{"compound": "Li2TaNbO6", "space_group": "#5", "method": "PBE0", "remark": "doubtful: it includes the strain energy of another functional's geometry", "energy difference ΔE with respect to the C2/m ordered configuration [meV per atom]": 0.713}
{"compound": "Ti2CrN3", "space_group": "C2/c", "method": "DFT (PBE)", "remark": "doubtful: it includes the strain energy of another functional's geometry", "energy difference ΔE with respect to the C2/m ordered configuration [meV per atom]": -6.369}
{"compound": "MgZnO2", "space_group": "#15", "method": "DFT-LDA", "remark": "doubtful: it includes the strain energy of another functional's geometry", "energy difference ΔE with respect to the C2/m ordered configuration [meV per atom]": -0.036}
{"compound": "YScN2", "space_group": "#8", "method": "DFT (PBE)", "remark": "doubtful: it includes the strain energy of another functional's geometry", "energy difference ΔE with respect to the C2/m ordered configuration [meV per atom]": -4.114}
{"compound": "Na2CaZrO4", "space_group": "#1", "method": "PW91", "remark": "doubtful: it includes the strain energy of another functional's geometry", "energy difference ΔE with respect to the C2/m ordered configuration [meV per atom]": 7.676}
{"compound": "YSc2In2N5", "space_group": "#8", "method": "DFT (PBE)", "remark": "doubtful: it includes the strain energy of another functional's geometry", "energy difference ΔE with respect to the C2/m ordered configuration [meV per atom]": 4.782}
{"compound": "Pb3Se2Te", "space_group": "#15", "method": "LAK", "remark": "doubtful: it includes the strain energy of another functional's geometry", "energy difference ΔE with respect to the C2/m ordered configuration [meV per atom]": 3.176}
{"compound": "SnGeSe4", "space_group": "#12", "system": "chemically ordered, P-3m1", "method": "PET-OMat-S (machine-learned potential)", "remark": "doubtful: it includes the strain energy of another functional's geometry", "energy difference ΔE with respect to the C2/m ordered configuration [meV per atom]": 4.229}
{"compound": "K2ClBr", "space_group": "#166", "method": "LAK", "remark": "doubtful: it includes the strain energy of another functional's geometry", "energy difference ΔE with respect to the C2/m ordered configuration [meV per atom]": -1.930}
{"compound": "HfNbN2", "space_group": "#12", "method": "AM05", "remark": "doubtful: it includes the strain energy of another functional's geometry", "energy difference ΔE with respect to the C2/m ordered configuration [meV per atom]": 18.13}
{"compound": "SnIn", "space_group": "#227", "method": "DFT (PBE)", "remark": "doubtful: it includes the strain energy of another functional's geometry", "energy difference ΔE with respect to the C2/m ordered configuration [meV per atom]": 1.032}
{"compound": "MoSeTe", "space_group": "#44", "system": "Imm2-ordered, unlike-pair fraction 65%", "method": "hybrid DFT (HSE06)", "remark": "doubtful: it includes the strain energy of another functional's geometry", "energy difference ΔE with respect to the C2/m ordered configuration [meV per atom]": 0.312}
{"compound": "Ta2NbWO8", "space_group": "P2/m", "method": "PET-OMAD-S (machine-learned potential)", "energy difference ΔE with respect to the C2/m ordered configuration [meV per atom]": 7.196}
{"compound": "FePb2TaO6", "space_group": "#51", "method": "DFT-LDA", "remark": "not the ground state; doubtful: it includes the strain energy of another functional's geometry", "energy difference ΔE with respect to the C2/m ordered configuration [meV per atom]": 4.939}